Computed values

| compound | space group | system | method | remark | result |
|---|---|---|---|---|---|
| alpha-Al2O3 | R-3c | vacancy of Al next to interstitial H, charge 0, spin 1, about C1 symmetry, nucleus: Al with 6 O at 1.82 to 1.99 Å, 4.91 Å from the atom with the most spin | r2SCAN on HSE06 geometries | the ground state is unsure | e²qQ/h of ²⁷Al 3.13 MHz; spin density integrated over the atom's Voronoi cell -0.005 electrons |
| 2H-AlN | - | interstitial nitrogen (N_i), charge +1, spin 1, about Cs symmetry, nucleus: Al with 4 N at 1.90 to 1.91 Å, 2.77 Å from the atom with the most spin | DFT-HSE06 | - | e²qQ/h of ²⁷Al 1.10 MHz; quadrupolar asymmetry parameter η_Q 0.83; spin density integrated over the atom's Voronoi cell 0.003 electrons; integrated s spin density inside the atomic PAW sphere -0.001 electrons; integrated p spin density inside the atomic PAW sphere -0.001 electrons; atomic d spin population ρ_d (PAW sphere) 0.001 electrons |